{"formula": "WRuCN", "sg": "Pmn2_1", "xc": "PBEsol", "lowest zone-center optical phonon frequency (negative if imaginary) [cm-1]": 111.2}